DFT results

Within DFT-PBEsol, Hf2CN4 (P-3m1) is found to have a theoretical widest gap near the Fermi level of 2.446 eV and a theoretical gap between filled and empty levels of 2.446 eV.